{"compound": "AgPt₃Sc₄", "space_group": "R-3m, rhombohedral", "method": "r²SCAN", "average Bader volume per Sc atom [Å3]": 10.5, "average Bader volume per Pt atom [Å3]": 27.1, "average Bader volume per Ag atom [Å3]": 22.2}
{"compound": "ThAg₂BaI₈", "space_group": "P-1, triclinic", "method": "r2SCAN+rVV10", "average Bader volume per Ag atom [Å3]": 25.4, "average Bader volume per Ba atom [Å3]": 30.0, "average Bader volume per Th atom [Å3]": 23.0, "average Bader volume per I atom [Å3]": 50.4}
{"compound": "GaAuCa", "space_group": "Imm2, orthorhombic", "method": "r²SCAN", "average Bader volume per Ca atom [Å3]": 13.8, "average Bader volume per Au atom [Å3]": 29.5, "average Bader volume per Ga atom [Å3]": 20.7}
{"compound": "Hf₂Ge", "space_group": "P-62m, hexagonal", "method": "r²SCAN", "average Bader volume per Hf atom [Å3]": 17.3, "average Bader volume per Ge atom [Å3]": 23.7}
{"compound": "CaCu2O4", "space_group": "I41/amd", "method": "r²SCAN", "average Bader volume per Ca atom [Å3]": 13.4, "average Bader volume per Cu atom [Å3]": 10.0, "average Bader volume per O atom [Å3]": 14.5}
{"compound": "C₆ON₄", "space_group": "P2₁/c, monoclinic", "method": "r2SCAN+rVV10", "average Bader volume per C atom [Å3]": 7.9, "average Bader volume per O atom [Å3]": 15.8, "average Bader volume per N atom [Å3]": 21.8}
{"compound": "ThLi₂Rb₂Te₄", "space_group": "C2/m, monoclinic", "method": "r2SCAN+rVV10", "average Bader volume per Rb atom [Å3]": 30.3, "average Bader volume per Li atom [Å3]": 4.0, "average Bader volume per Th atom [Å3]": 24.1, "average Bader volume per Te atom [Å3]": 53.6}
{"compound": "Cr", "space_group": "Pm-3n", "method": "r²SCAN", "average Bader volume per Cr atom [Å3]": 11.5}
{"compound": "Cs₆I₂Br₃", "space_group": "C2/m, monoclinic", "method": "r2SCAN+rVV10", "average Bader volume per Cs atom [Å3]": 46.7, "average Bader volume per I atom [Å3]": 64.5, "average Bader volume per Br atom [Å3]": 50.2}
{"compound": "In₂AgSr", "space_group": "R-3m, rhombohedral", "method": "r²SCAN", "average Bader volume per Sr atom [Å3]": 22.5, "average Bader volume per Ag atom [Å3]": 26.1, "average Bader volume per In atom [Å3]": 33.0}
{"compound": "AlCo₅", "space_group": "C2/m, monoclinic", "method": "r²SCAN", "average Bader volume per Co atom [Å3]": 12.4, "average Bader volume per Al atom [Å3]": 5.7}
{"compound": "AgPS₂", "space_group": "C2/c, monoclinic", "method": "r²SCAN", "average Bader volume per Ag atom [Å3]": 21.6, "average Bader volume per P atom [Å3]": 19.0, "average Bader volume per S atom [Å3]": 24.3}